Simulation summary

| Compound | Functional | Remark | Result |
|---|---|---|---|
| amorphous Y₀.₇Al₀.₁₁Zr₀.₁Hf₀.₀₉O₁.₅₉₅ | r²SCAN+rVV10 | a learned potential made the glass | c_v (harmonic, 100 K) 0.181 J/g·K; c_v (harmonic, 150 K) 0.277 J/g·K; c_v (harmonic, 200 K) 0.349 J/g·K; c_v (harmonic, 250 K) 0.400 J/g·K; c_v (harmonic, 300 K) 0.436 J/g·K; c_v (harmonic, 400 K) 0.481 J/g·K |
| amorphous Ge₂₀Sb₁₅Se₂₈Te₃₇ | r²SCAN+rVV10 | a learned potential made the glass | c_v (harmonic, 500 K) 0.241 J/g·K; c_v (harmonic, 600 K) 0.242 J/g·K |
| amorphous Ge₄₀Se₃₈Te₂₂ | r²SCAN+rVV10 | a learned potential made the glass | c_v (harmonic, 500 K) 0.282 J/g·K; c_v (harmonic, 600 K) 0.283 J/g·K |
| amorphous Hf₀.₆₇Sc₀.₃₃O₁.₈₃₅ | r²SCAN+rVV10 | a learned potential made the glass | c_v (harmonic, 500 K) 0.387 J/g·K; c_v (harmonic, 600 K) 0.400 J/g·K |
| amorphous In₀.₃₈Al₀.₂₉Sn₀.₁₇Ga₀.₁₆O₁.₅₈₅ | r²SCAN+rVV10 | a learned potential made the glass | c_v (harmonic, 500 K) 0.526 J/g·K; c_v (harmonic, 600 K) 0.545 J/g·K |
| amorphous Ge₁₇Se₅₅Te₂₈ | r²SCAN+rVV10 | a learned potential made the glass | c_v (harmonic, 100 K) 0.199 J/g·K; c_v (harmonic, 150 K) 0.231 J/g·K; c_v (harmonic, 200 K) 0.247 J/g·K; c_v (harmonic, 250 K) 0.256 J/g·K; c_v (harmonic, 300 K) 0.260 J/g·K; c_v (harmonic, 400 K) 0.266 J/g·K |
| amorphous Zr84Hf10La6 oxynitride with 8% N | r²SCAN+rVV10 | a learned potential made the glass | c_v (harmonic, 100 K) 0.164 J/g·K; c_v (harmonic, 150 K) 0.255 J/g·K; c_v (harmonic, 200 K) 0.326 J/g·K; c_v (harmonic, 250 K) 0.378 J/g·K; c_v (harmonic, 300 K) 0.415 J/g·K; c_v (harmonic, 400 K) 0.461 J/g·K |
| amorphous Si45H28N27 at 1.981 g/cm³ | r²SCAN+rVV10 | a learned potential made the glass | c_v (harmonic, 100 K) 0.271 J/g·K; c_v (harmonic, 150 K) 0.443 J/g·K; c_v (harmonic, 200 K) 0.596 J/g·K; c_v (harmonic, 250 K) 0.726 J/g·K; c_v (harmonic, 300 K) 0.833 J/g·K; c_v (harmonic, 400 K) 0.993 J/g·K |
| amorphous In₁₂Si₂₀Te₆₈ | r²SCAN+rVV10 | a learned potential made the glass | c_v (harmonic, 100 K) 0.170 J/g·K; c_v (harmonic, 150 K) 0.196 J/g·K; c_v (harmonic, 200 K) 0.209 J/g·K; c_v (harmonic, 250 K) 0.217 J/g·K; c_v (harmonic, 300 K) 0.222 J/g·K; c_v (harmonic, 400 K) 0.227 J/g·K |
| amorphous S₃₁Sn₇Te₆₂ | r²SCAN+rVV10 | a learned potential made the glass | c_v (harmonic, 100 K) 0.191 J/g·K; c_v (harmonic, 150 K) 0.219 J/g·K; c_v (harmonic, 200 K) 0.232 J/g·K; c_v (harmonic, 250 K) 0.240 J/g·K; c_v (harmonic, 300 K) 0.245 J/g·K; c_v (harmonic, 400 K) 0.249 J/g·K |
| amorphous Al₀.₉₂Hf₀.₀₈OxNy (N/(N+O) = 0.5) | r²SCAN+rVV10 | a learned potential made the glass | c_v (harmonic, 500 K) 0.808 J/g·K; c_v (harmonic, 600 K) 0.851 J/g·K |
| amorphous Al₀.₇₃Hf₀.₂₇OxNy (N/(N+O) = 0.47) | r²SCAN+rVV10 | a learned potential made the glass | c_v (harmonic, 100 K) 0.144 J/g·K; c_v (harmonic, 150 K) 0.238 J/g·K; c_v (harmonic, 200 K) 0.321 J/g·K; c_v (harmonic, 250 K) 0.389 J/g·K; c_v (harmonic, 300 K) 0.443 J/g·K; c_v (harmonic, 400 K) 0.515 J/g·K |
| amorphous Si₀.₉₃Mg₀.₀₇OxNy (N/(N+O) = 0.82) | r²SCAN+rVV10 | a learned potential made the glass | c_v (harmonic, 100 K) 0.177 J/g·K; c_v (harmonic, 150 K) 0.330 J/g·K; c_v (harmonic, 200 K) 0.472 J/g·K; c_v (harmonic, 250 K) 0.596 J/g·K; c_v (harmonic, 300 K) 0.701 J/g·K; c_v (harmonic, 400 K) 0.859 J/g·K |
| amorphous Ge₉In₇S₁₂Te₇₂ | r²SCAN+rVV10 | a learned potential made the glass | c_v (harmonic, 500 K) 0.223 J/g·K; c_v (harmonic, 600 K) 0.224 J/g·K |
| amorphous Sn29Zn29In28Ge14 oxide | r²SCAN+rVV10 | a learned potential made the glass | c_v (harmonic, 100 K) 0.183 J/g·K; c_v (harmonic, 150 K) 0.264 J/g·K; c_v (harmonic, 200 K) 0.327 J/g·K; c_v (harmonic, 250 K) 0.373 J/g·K; c_v (harmonic, 300 K) 0.407 J/g·K; c_v (harmonic, 400 K) 0.451 J/g·K |
| amorphous Mo₅₇W₄₃ | r2SCAN | a learned potential made the glass; some cells are partly ordered | c_v (harmonic, 100 K) 0.125 J/g·K; c_v (harmonic, 150 K) 0.154 J/g·K; c_v (harmonic, 200 K) 0.167 J/g·K; c_v (harmonic, 250 K) 0.173 J/g·K; c_v (harmonic, 300 K) 0.177 J/g·K; c_v (harmonic, 400 K) 0.181 J/g·K |
| amorphous Zn₀.₆₄In₀.₂₂Zr₀.₁₄O₁.₂₅ | r²SCAN+rVV10 | a learned potential made the glass | c_v (harmonic, 500 K) 0.514 J/g·K; c_v (harmonic, 600 K) 0.528 J/g·K |
| melt-quenched amorphous SiO₂-K₂O-TiO₂ (molar ratio 86.6:7:6.4) | r²SCAN+rVV10 | a learned potential made the glass; the cells have voids | c_v (harmonic, 500 K) 0.936 J/g·K; c_v (harmonic, 600 K) 0.994 J/g·K |
| amorphous Zr₀.₄₈Ta₀.₂₉Al₀.₁₈Si₀.₀₅O₂.₀₅₅ | r²SCAN+rVV10 | a learned potential made the glass | c_v (harmonic, 500 K) 0.492 J/g·K; c_v (harmonic, 600 K) 0.511 J/g·K |
| amorphous Hf₀.₅₈Sr₀.₃₁Ta₀.₁₁O₁.₇₄₅ | r²SCAN+rVV10 | a learned potential made the glass | c_v (harmonic, 500 K) 0.346 J/g·K; c_v (harmonic, 600 K) 0.357 J/g·K |
| amorphous Ge₅Se₉₅ | r²SCAN+rVV10 | a learned potential made the glass | c_v (harmonic, 100 K) 0.229 J/g·K; c_v (harmonic, 150 K) 0.267 J/g·K; c_v (harmonic, 200 K) 0.286 J/g·K; c_v (harmonic, 250 K) 0.296 J/g·K; c_v (harmonic, 300 K) 0.302 J/g·K; c_v (harmonic, 400 K) 0.308 J/g·K |
| amorphous B₈Nb₂₃Pd₇Ta₆₂ | r2SCAN | a learned potential made the glass | c_v (harmonic, 100 K) 0.119 J/g·K; c_v (harmonic, 150 K) 0.143 J/g·K; c_v (harmonic, 200 K) 0.154 J/g·K; c_v (harmonic, 250 K) 0.160 J/g·K; c_v (harmonic, 300 K) 0.164 J/g·K; c_v (harmonic, 400 K) 0.169 J/g·K |
| amorphous B₃₅Fe₅₉Ga₆ | r2SCAN | a learned potential made the glass | c_v (harmonic, 500 K) 0.559 J/g·K; c_v (harmonic, 600 K) 0.573 J/g·K |
| amorphous La₀.₄Sr₀.₃₆Zr₀.₂₄O₁.₄₄ | r²SCAN+rVV10 | a learned potential made the glass | c_v (harmonic, 100 K) 0.193 J/g·K; c_v (harmonic, 150 K) 0.273 J/g·K; c_v (harmonic, 200 K) 0.327 J/g·K; c_v (harmonic, 250 K) 0.363 J/g·K; c_v (harmonic, 300 K) 0.387 J/g·K; c_v (harmonic, 400 K) 0.415 J/g·K |